DFT results

rev-vdW-DF2 run on surface decomposition of AlCl2* to AlCl* + Cl* on the Al termination of Ni2Al3(10-11) finished: d(Al–Cl) at the transition state for the bond being cleaved = 2.92 Å, ν_imag of the transition state (magnitude, slab frozen) = 47 cm⁻¹, change in forward activation energy on including zero-point energy = -0.01 eV